r2SCAN run on Ag substituted for Al at the (211) twin boundary of θ-phase CuAl2, one solute atom per 0.74 nm² (remark: not checked against measurements) finished: impurity segregation energy at the most favourable site with respect to a substitutional lattice site in bulk CuAl2 (negative = exothermic) = -0.38 eV
ωB97M-V//ωB97X-D3(BJ) run on gas-phase ligand exchange between MoF5 and TiCl4 to form MoClF4 and TiCl3F (remark: not checked against measurements) finished: ΔH_r(T = 298 K) = -27.6 kJ/mol, free enthalpy of reaction Δ_rG at 100 °C and 1 bar = -30.0 kJ/mol, free enthalpy of reaction Δ_rG at 200 °C and 1 bar = -31.1 kJ/mol, free enthalpy of reaction Δ_rG at 300 °C and 1 bar = -32.3 kJ/mol, free enthalpy of reaction Δ_rG at 400 °C and 1 bar = -33.6 kJ/mol
rev-vdW-DF2 run on a parallel bilayer of GaSe-type AlSe on SnS2 in AbC BccB stacking, sites lettered from the bottom, anions in capitals, strained to a common lattice (remark: not checked against measurements; sensitive to the choice of valence shells) finished: energy relative to AbC AbbA stacking = 3.11 meV per unit cell, vertical distance between the nearest atomic planes of adjacent layers = 3.109 Å
r²SCAN ΔSCF on r²SCAN+rVV10 geometries run on AlN(0001) slab with a mixed top termination of 75% Al–OH and 25% Al–H2O, surface O atom (bonded to H and Al; accepting an H bond from O; level with the adsorbate-free surface's top heavy atom) beside intact adsorbed AlCl3, coverage 1.00 per nm² (remark: its lab check passed, but had no case like this; the slab has an unscreened polarization field; the surface is metastable, as it has a lower form; the slab's own field lowers the top's lines by roughly 0.55 eV against the substrate's; a bond of the surface opens) finished: O 1s binding energy (referenced to the vacuum level of the adsorbate-free surface, calibrated to one measured line) = 536.38 eV
HSE06 run on H interstitial defect in the vicinity of the monoclinic ZrO2(001)/a-SiO2 interface, 0.1 Å into the amorphous SiO2 from interface 1, bonded to 1 O at charge +1, bonded to 1 Si + 1 Zr at charge -1 (remark: one site in one model; a metastable level; the H stays a proton, with its electrons on the stack's own atoms; a charge may be bound only by the small cell; this method missed its lab check) finished: defect level (0/-1) measured from the valence band edge of monoclinic ZrO2 = 3.71 eV, (0/-1) defect level below E_C of monoclinic ZrO2 = 1.50 eV, ε(0/-1) − E_VBM, a-SiO2 = 4.24 eV, E_c − E(0/-1), amorphous SiO2 = 3.23 eV
LAK on r²SCAN geometries run on amorphous Ga-Zn oxide (Ga:Zn = 5:1), H that isn't a hydroxyl's at an O vacancy holding two H (charge +1; with a neutral H atom or a hole on O) (remark: not checked against measurements; a learned potential made the glass; such forms are almost never the stable ones; some sites aren't minima in HSE06) finished: site-averaged isotropic hyperfine constant of ¹H (6 sites) = 576 MHz, lowest isotropic hyperfine constant of ¹H across 6 sites = 4.0 MHz, max. a_iso(¹H) over 6 sites = 1280 MHz, variability (1 SD) of the Fermi contact term of the ¹H hyperfine interaction across 6 sites = 515 MHz
ωB97M-V//r²SCAN+rVV10 run on bare monoclinic HfO2(-111), reaction TiCl3* → TiCl2* + Cl* (further dissociation; following TiCl4 → TiCl3* + Cl*; the grafted Ti is bonded to two O of the surface), 1.31 nm² cell (remark: not checked against measurements) finished: Δ_rE = -0.12 eV
r²SCAN+rVV10 run on monoclinic P21/c HfO2 co-doped with Ba (6.25%) and Ta (12.5%) on the cation sublattice, stress-free, one quasi-random Hf26Ta4Ba2O64 cell finished: direction-averaged clamped-strain static permittivity = 20.5, smallest eigenvalue of the static ε_r tensor at zero strain change = 16.0, second-largest principal static permittivity at constant strain = 21.2, highest principal component of the static clamped-strain permittivity = 24.4
r²SCAN+rVV10 run on organosilicate glass (SiCOH) with one methyl group to three Si (modelled as Si30C10O55H30), reaction Si-CH3 + CH3OH → Si-OCH3 + CH4 of one molecule with one Si-CH3 bond, at one 1.83 Å bond picked for a low product, with the attacked Si bonded to 3 O and 1 C, and the leaving C to 3 H and 1 Si at angles of 110°, 111° and 112° to the bond (remark: this method missed its lab check on reaction energies; the glass is a bond-switching model) finished: free energy change of the reaction at 25 °C with the by-product evolved as gas and every gaseous species at 1 bar = -1.31 eV, free energy change of the reaction at 400 °C with the by-product evolved as gas and every gaseous species at 1 bar = -1.19 eV, free energy change of the reaction at 900 °C with the by-product evolved as gas and every gaseous species at 1 bar = -1.03 eV
r²SCAN+rVV10//rev-vdW-DF2 run on reaction cyclo[CH(Si)CHCHCHCH]* → (Cp)* + Si* on Si/Ti-terminated Ti5Si3(0001) (remark: not checked against measurements; run without spin, with rev-vdW-DF2's change with spin added; the program warned about an electronic state) finished: reaction energy for separately adsorbed reactants and products = -1.19 eV
r2SCAN run on β-phase Ga2O3 (C2/m) doped on Ga sites to Pb/(Pb + Ga) = 1.67 at.% (6.3×10²⁰ Pb atoms/cm³), periodic array of neutral dopants, site beside 6 O, at the undoped r2SCAN lattice, site symmetry m (remark: not checked against measurements; another form is close in energy, and other methods may prefer it) finished: average distance from Pb to its nearest neighbors = 2.269 Å, shortest bond length around Pb = 2.193 Å, length of the longest bond between lead and its nearest neighbours = 2.349 Å, off-centre displacement of lead = 0.19 Å, magnetic moment per impurity atom = 1 Bohr magnetons, average bond length of the replaced host atom before doping = 1.998 Å
RPBE on rescaled r²SCAN geometries run on ruthenium metal [No. 194], pair of chlorine atoms substituting for ruthenium in off-center positions, 96-site supercell, 4.21 Å apart, on lattice sites 4.27 Å apart, sharing no host neighbours, each Cl beside 3 Ru (remark: the same calculation in r2SCAN missed its lab check on indium's pairs in Cu and Ag; may include binding to the vacancy beside Cl) finished: pair binding energy (positive when binding is favorable) = 0.038 eV
rev-vdW-DF2//r²SCAN+rVV10 run on β-Si3N4(0001) with 6.0 NH2 and 6.0 NH per nm², reaction N-H* + Zr(MeCp)2Me(OMe) → N-Zr(MeCp)2(OMe)* + CH4 (first ligand exchange), 1.50 nm² cell (remark: r2SCAN+rVV10 missed its lab check on barriers) finished: energy barrier relative to the adsorbed reactants = 1.59 eV, barrier height measured from the separated reactants = 0.92 eV, ΔE‡_rev (adsorbed products → TS) = 2.07 eV, overall ΔE‡ including the desorption step (greatest rise from any state to any that follows it) = 1.59 eV
ωB97M-V//ωB97X-D3(BJ) run on the gas-phase abstraction Ir(Me-amd)(CO)2 + O → Ir(CH3NC(CH3)NCH2)(CO)2 + OH, Me-amd: N,N'-dimethylacetamidinate (remark: this method missed its lab check on activation energies) finished: ΔH‡(298 K) relative to separated reactants on the triplet surface = -53.7 kJ/mol
HSEsol run on rutile stannic oxide, point defect Sc(Sn), in its lowest form at each charge (remark: not checked against measurements) finished: acceptor ionization energy (0/-) = 0.50 eV, rate of change with pressure of E_T − E_V for the (0/-1) level = -4 meV/GPa, pressure coefficient of the depth of the (0/-1) charge transition level below the conduction band edge = 57 meV/GPa
PBE0-D3(BJ)/SMD//B3LYP-D4 run on reaction of HF with SiH2F(SiH3) in water to give SiHF2(SiH3) and H2, undissociated molecules at 1 mol/L in pure water, no explicit solvent (remark: checked against only a few measurements; the continuum hydrates HF too weakly) finished: ΔG at 25 °C = -98.9 kJ/mol
rev-vdW-DF2//r²SCAN+rVV10 run on (2×1) Si(100) with Cl on every dimer atom, one each, etch step (*Si)2(*SiCl)CCl + Cl(g) → (*Si)(*SiCl)CCl2 + *Si• (Cl• breaking the C-Si back bond, from the C side; C in place of the reacting Si atom), 1.18 nm² cell (remark: not checked against measurements; other bonds change too; without the halogen atom's spin-orbit coupling) finished: reaction energy with the separated reactants as the zero of energy = -1.30 eV
PBE0-D3(BJ)/SMD//B3LYP-D4 run on wet-etch cleavage of the Si-O bond of Si(CH2CH2CF3)(OH)2-OSiH3 by OH⁻ in water (cluster stand-in for a low-k film or silane monolayer), 3 further explicit waters, etchant at 1 mol/L, associative path (remark: this method missed its lab check; the change with temperature is unreliable) finished: log10 of the reaction rate per bond in 1/s from the Eyring equation at 80 °C with 1 M etchant = 3.5
r²SCAN+rVV10 run on polar orthorhombic (Pca21) Hf0.5Zr0.5O2 with Ta on 12.5% of the cation sites and N on 6.25% of the anion sites, stress-free, one quasi-random Hf14Zr14Ta4O60N4 cell, lowest unconstrained path found for polarization reversal in 32 formula units (remark: not checked against measurements) finished: ferroelectric switching barrier = 55.1 meV per formula unit
PBEsol run on Al substituting for Si at the coincidence interface of tetragonal WSi2(110) with Ta-terminated WC-type TaN(0001), one solute atom per 0.71 nm², matched at 4:9 surface cells, rotated by 0.2°, TaN strained by 3.1% and 2.3% (remark: not checked against measurements; an idealized interface, with no sites tried inside the TaN) finished: impurity segregation energy at the most favourable site with respect to a substitutional lattice site in bulk WSi2 (negative = exothermic) = -0.17 eV
rev-vdW-DF2 run on the reaction CoCp(CO)2* → Co(CO)2* + (Cp)* on Si-terminated CoSi2(111) precovered with 2.0 (Cp) per nm², 1.49 nm² cell (remark: this method missed its lab check on clean surfaces' barriers; the layer rearranges into a higher form than its reference, and a lower one may exist; the search may have missed a lower arrangement of the layer; any barrier to entering the layer is left out; DFT didn't follow the whole path) finished: transition-state energy referenced to the vapor-phase reactant = 0.09 eV
r²SCAN molecular dynamics run on α-quartz SiO2(10-10) with 7.6 vicinal silanols per nm², recoil ejection of Si(OH) from the surface, kick along the outward normal to the group Si(OH) as a whole, which has 3 Si-O bonds to the surface and whose Si lies 1.35 Å below the highest atom, 1.31 nm² cell at 0 K (remark: not checked against measurements; the threshold for a recoil of one of its atoms alone could be quite different) finished: critical recoil energy for the Si to be ejected as SiO(OH) = 25.4 eV
rev-vdW-DF2 run on InGaZnO4 (amorphous, surface OH: 6.9 nm⁻²), band of the rock of CH3 bonded to Al (2 modes per cell) at the reacting site after the step O-H* + O-AlMe2* → (O)2AlMe* + CH4 (earlier: AlMe3 monomer binds at O-H and loses Me as CH4), 1.2 nm² cell (remark: such values missed their lab check in r2SCAN+rVV10; one small patch, and a learned potential made the glass; the product may have lower forms) finished: ω_harm (intensity-weighted mean) = 678 1/cm
r²SCAN+rVV10 run on amorphous silicon nitride with excess silicon and 13 at.% incorporated H (SiN:H, simulated as Si52N56H16), one N2 molecule, at one cell's lowest site, centred 2.24 Å from the nearest atom of the undisturbed glass, closest contact N to H 2.14 Å, at rest (remark: the glass is a bond-switching model; for the intact gas, which may also react with the glass) finished: atoms-in-molecules (AIM) net molecular charge = -0.07 e, guest molecule bond length = 1.113 Å, Δr_max of the host atoms = 0.21 Å, deformation energy of the glass = 0.07 eV